DFT results

ordered Cd<sub>0.5</sub>Zn<sub>1.5</sub>SnO<sub>4</sub> (R-3m)
functional: r²SCAN
formation energy: -1.55 eV per atom

ordered ZrMo<sub>0.5</sub>W<sub>0.5</sub>Ge<sub>2</sub>Si<sub>2</sub> (C222)
functional: vdW-DF
density of states within about 0.4 eV of the Fermi level: 0.250 states/eV per atom

Pd<sub>3</sub>Cu (I4/mmm)
functional: OFR2
density of states within about 0.2 eV of the Fermi level: 1.326 states/eV per atom
mean Fermi velocity: 2.469 10⁵ m/s

AgAu<sub>5</sub> (P-62m)
functional: r2SCAN+SOC
volume: 17.4 Å³ per atom

Lu2O2S (P63/mmc), on the lattice of Sc2O2S
functional: HSE06+BSE
refractive index at 589 nm with excitons: 2.359

Zn<sub>3</sub>Sc (Fm-3m)
functional: HSE
density of states within about 0.2 eV of the Fermi level: 0.260 states/eV per atom
mean Fermi velocity: 9.303 10⁵ m/s

Cd4BeTe5 (R3m), -1% uniaxial strain along [0001]
functional: r²SCAN
volume: 32.6 Å³ per atom

La4Au3Zn (P4/mmm), at 8 GPa
functional: GGA-PBEsol
remark: without LO-TO splitting
highest zone-center phonon: 144 cm⁻¹

ordered SnSe<sub>0.5</sub>S<sub>0.5</sub> (I4<sub>1</sub>/amd)
functional: BEEF-vdW
volume: 27.3 Å³ per atom

AuAgS<sub>2</sub> (C2/m), +2% axial strain in the [100] direction
functional: HSE06+D3(BJ)
remark: doubtful
computed smallest direct gap: 1.746 eV

TiYSe (P4/nmm)
functional: GGA-PBEsol
density of states within about 0.2 eV of the Fermi level: 0.808 states/eV per atom
spin polarisation near the Fermi level: -54.45 %
shear modulus (Hill average): 44.09 GPa
Young's modulus (Hill average): 112.5 GPa
elastic constant C11: 130.0 GPa
elastic constant C12: 97.43 GPa

Ru<sub>3</sub>Sb<sub>2</sub> (P-3m1)
functional: optB86b-vdW
density of states within about 0.2 eV of the Fermi level: 0.816 states/eV per atom

TaFeO<sub>4</sub> (I-4m2)
functional: HSE
longest distance from Ta to its first shell of neighbours: 1.983 Å

ZrBaF<sub>6</sub> (Cmme), (001) plane strained biaxially by +1.5%
functional: DD-r2SCANH
computed smallest direct gap: 11.90 eV

CuAuPd (I4mm)
functional: EAM (force field)
remark: doubtful: it relaxed to a cell whose proportions differ from the given one's by over 8%; without LO-TO splitting
highest zone-center phonon: 192 cm⁻¹

Cu<sub>3</sub>Ca<sub>2</sub>Sb (R-3m)
functional: TM
density of states within about 0.2 eV of the Fermi level: 0.472 states/eV per atom